DFT results

compound; symmetry; case; functional; remark; substitutional energy [eV]
Ba4IrO6; R-3c; substitutional Cs impurity at the Ba site (Cs_Ba) (8-fold site), site fraction 1/16; DFT-PBEsol; -; 2.91
Zr4Ti3N7; P-1; substitutional Fe impurity at the Ti site (Fe_Ti) (site 2 of 2), site fraction 1/6; DFT-PBEsol; -; 3.94
TaIr4Al5; P4/mmm; substitutional In impurity at the Al site (In_Al) (site 2 of 3), site fraction 1/20; DFT (LDA); doubtful: it includes the strain energy of another functional's geometry; 1.57
Y3Zr2N4; P-3m1; Sn substituting for Zr, 1 in 8; DFT-PBEsol; -; 5.91
Ti4N2AsSb; P-6m2; substitutional Ge impurity at the As site (Ge_As), site fraction 1/4; DFT-HSE06; doubtful: it includes the strain energy of another functional's geometry; 0.92
Ca2CdAsSb; Cmc21; substitutional Al impurity at the Cd site (Al_Cd), site fraction 1/6; DFT-r2SCAN; doubtful; 0.64
titanium disilicide; P3212; substitutional Bi impurity at the Si site (Bi_Si), site fraction 1/18; SevenNet-l3i5 (machine-learned potential); -; 2.09
In5AlN5As; P3m1; substitutional Si impurity at the Al site (Si_Al), site fraction 1/4; r²SCAN+rVV10; doubtful; 1.20
V2GaC; P63/mmc; substitutional Ag impurity at the Ga site (Ag_Ga), site fraction 1/8; r²SCAN+SOC; -; 1.34
ilmenite-type CuVO3; R-3; Zr substituting for Cu, 1 in 8; DFT-r2SCAN; -; -6.10
TiTaN; P3m1; substitutional P impurity at the N site (P_N), site fraction 1/9; DFT-r2SCAN; -; 3.37
Ti3Pt; Pm-3n; Ni substituting for Pt, 1 in 8; r²SCAN+rVV10; -; 2.13
NbRuCu; I4mm; substitutional Ti impurity at the Nb site (Ti_Nb), site fraction 1/9; DFT-PBEsol; -; -0.77
KZnSb; P-6m2; substitutional In impurity at the Zn site (In_Zn), site fraction 1/8; DFT (LDA); doubtful: it includes the strain energy of another functional's geometry; 0.66
Y2CdSe4; I41/amd; P substituting for Se, 1 in 16; DFT-HSE06; doubtful: it includes the strain energy of another functional's geometry; 3.13
Zr5Sb3Se; P63/mcm; substitutional P impurity at the Se site (P_Se), site fraction 1/4; DFT-HSE06; -; -0.58
In2Al6As3Sb5; R3m; substitutional Te impurity at the Sb site (Te_Sb) (site 5 of 5), site fraction 1/15; DFT-HSE06; doubtful: it includes the strain energy of another functional's geometry; 0.48
Mo4Ni3; Cmmm; substitutional Mn impurity at the Mo site (Mn_Mo) (15-fold site), site fraction 1/16; DFT-HSE06; doubtful; -2.24
beta-GaSe; P63/mmc; Be substituting for Ga, 1 in 16; MACE-MPA-0+D3(BJ) (machine-learned potential); -; 0.55
L12 FePt3; Pm-3m; Sc substituting for Fe, 1 in 8; DFT-r2SCAN; not the ground state; -3.28
ScFe4Ga; F-43m; substitutional Nb impurity at the Sc site (Nb_Sc), site fraction 1/4; DFT-PBEsol; -; 0.10
Ga3Al3P2As4; Pmm2; substitutional Sn impurity at the Ga site (Sn_Ga) (next to 3 As and 1 P), site fraction 1/6; DFT-PBEsol; -; 1.43
NiCuAl2; Fm-3m; substitutional Zn impurity at the Cu site (Zn_Cu), site fraction 1/8; DFT-HSE06; doubtful: it includes the strain energy of another functional's geometry; 0.97
WIr2In; P4/mmm; substitutional Pb impurity at the In site (Pb_In), site fraction 1/8; DFT-r2SCAN; -; 1.72